pristine α-Al2O3(0001), surface Al atom (bonded to 6 O; 0.7 Å below the adsorbate-free surface's top heavy atom) beside reacted SiMe2Cl2 (split into C2H6ClSi (on O) and Cl (on Al)), θ = 0.73 nm⁻² by PBEsol ΔSCF on r2SCAN+rVV10 geometries (remark: its lab check passed, but had no case like this; other products may be lower) => core-level Al 2p3/2 binding-energy shift (relative to the substrate's own line) 0.06 eV